A neutral Bi vacancy (V_{Bi}) in Bi3Sb in No. 160 was studied in r²SCAN+rVV10, where its M_tot(with vacancy) − M_tot(pristine) equals 0.00 Bohr magnetons.
Within r2SCAN, a neutral N vacancy in HfZr3N4 in R-3m is found to have a M_tot(with vacancy) − M_tot(pristine) of 0.00 Bohr magnetons.
Within r2SCAN, a neutral Tb vacancy (V_{Tb}) in Tb2Pt2Pb in No. 127 (remark: 4f moments left out) is found to have a M_tot(with vacancy) − M_tot(pristine) of 0.00 Bohr magnetons.
Within r2SCAN, a neutral Zn vacancy (V_{Zn}) in Hg2ZnS3 in No. 36 is found to have a M_tot(with vacancy) − M_tot(pristine) of 0.00 Bohr magnetons.
Within r2SCAN, a neutral Cu vacancy in RbCu2TaSe4 in Ama2 is found to have a M_tot(with vacancy) − M_tot(pristine) of 0.00 Bohr magnetons.
A neutral Te vacancy (V_{Te}) in Na2WTe4O12 in No. 15 was studied in r²SCAN+rVV10, where its M_tot(with vacancy) − M_tot(pristine) equals 0.00 Bohr magnetons.
A neutral S vacancy (V_{S}) in Sc4SbS3 in No. 194 was studied in r2SCAN, where its M_tot(with vacancy) − M_tot(pristine) equals 0.00 Bohr magnetons.
Within r2SCAN, a neutral N vacancy (V_{N}) in La5Zr3N8 in No. 166 is found to have a M_tot(with vacancy) − M_tot(pristine) of 1.17 Bohr magnetons.
A neutral Cu vacancy in CuIn2AsTe2 in I-4m2 was studied in r2SCAN, where its M_tot(with vacancy) − M_tot(pristine) equals 0.00 Bohr magnetons.
A neutral O vacancy (Vac_{O}) in Mg2VO3 in No. 164 was studied in r²SCAN+U, where its M_tot(with vacancy) − M_tot(pristine) equals 0.00 Bohr magnetons.
A neutral O vacancy (V_{O}) in Ca2Ru3O8 in No. 12 was studied in r2SCAN, where its M_tot(with vacancy) − M_tot(pristine) equals 4 Bohr magnetons.
A neutral Ag vacancy in AgScSe2 in P-3m1 was studied in r2SCAN, where its M_tot(with vacancy) − M_tot(pristine) equals 0.00 Bohr magnetons.